Calculated properties

Compound	Space group	Case	Functional	Remark	Result
In6N2P3Sb	No. 6	-	r2SCAN+SOC	-	D(E) averaged from about 0.4 eV below to about 0.4 eV above E_F 0.084 states/eV per atom
pyrochlore La2Ir2O7	-	substitutional Cl on the O site (Cl_O) (next to 4 La), 1-in-28 replacement	GGA-PBEsol	-	D(E) averaged from about 0.4 eV below to about 0.4 eV above E_F 0.405 states/eV per atom
Nb3WAl2C2	No. 156	-	r²SCAN	-	D(E) averaged from about 0.4 eV below to about 0.4 eV above E_F 0.356 states/eV per atom
zeta-Fe2N-type W2C	-	substitutional P on the C site (P_C), 1-in-8 replacement	HISS	-	D(E) averaged from about 0.4 eV below to about 0.4 eV above E_F 0.380 states/eV per atom
ZrNbSb	No. 139	-	GGA-PBEsol	-	D(E) averaged from about 0.4 eV below to about 0.4 eV above E_F 0.552 states/eV per atom
TaMn2Ga	No. 123	substitutional Sc on the Ta site (Sc_Ta), 1-in-8 replacement	GAM	-	D(E) averaged from about 0.4 eV below to about 0.4 eV above E_F 0.824 states/eV per atom; spin polarization ratio near the Fermi energy 1.68 %; total spin magnetic moment of the cell 31.39 Bohr magnetons; highest spin moment of any atom 2.441 Bohr magnetons
MnFe2Ni2	No. 166	substitutional Ru on the Fe site (Ru_Fe), 1-in-14 replacement	GGA-PBEsol	-	D(E) averaged from about 0.4 eV below to about 0.4 eV above E_F 1.410 states/eV per atom; spin polarization ratio near the Fermi energy -0.43 %; highest spin moment of any atom 2.400 Bohr magnetons
KV5S8	C2/m	-	GGA-PBEsol	-	D(E) averaged from about 0.4 eV below to about 0.4 eV above E_F 0.608 states/eV per atom; spin polarization ratio near the Fermi energy 3.32 %; highest spin moment of any atom 0.317 Bohr magnetons
SrMg6Au4	No. 187	neutral Mg monovacancy (V_Mg) (11-fold site), 33 atoms per supercell	WC	-	D(E) averaged from about 0.4 eV below to about 0.4 eV above E_F 0.414 states/eV per atom
TiCoSi	No. 129	neutral Co on the Si site (Co_Si), 24 atoms per supercell	HSEsol	-	D(E) averaged from about 0.4 eV below to about 0.4 eV above E_F 0.519 states/eV per atom
In5Ga2Sn4	C2/m	neutral Sn vacancy (8-fold site), 33-atom cell	r²SCAN	-	D(E) averaged from about 0.4 eV below to about 0.4 eV above E_F 0.448 states/eV per atom
SrZn3Sb3	No. 148	substitutional Pb on the Sb site (Pb_Sb), 1-in-12 replacement	HSE	-	D(E) averaged from about 0.4 eV below to about 0.4 eV above E_F 0.294 states/eV per atom
WMoSi3C5	No. 160	substitutional Ge on the C site (Ge_C) (next to 1 Mo and 3 Si), 1-in-20 replacement	r2SCAN+SOC	doubtful: the average over energy may be far from the value at the Fermi level itself, and can even change the other way	D(E) averaged from about 0.4 eV below to about 0.4 eV above E_F 0.362 states/eV per atom
Co2AlSi2	No. 164	substitutional Cu on the Co site (Cu_Co), 1-in-12 replacement	GGA-PBEsol	-	D(E) averaged from about 0.4 eV below to about 0.4 eV above E_F 0.277 states/eV per atom
MgSc2CSb	No. 10	-	OFR2	-	D(E) averaged from about 0.4 eV below to about 0.4 eV above E_F 0.466 states/eV per atom
Pt2Ge	No. 157	substitutional Ti on the Ge site (Ti_Ge) (site 1 of 2), 1-in-9 replacement	BEEF-vdW	-	D(E) averaged from about 0.4 eV below to about 0.4 eV above E_F 0.298 states/eV per atom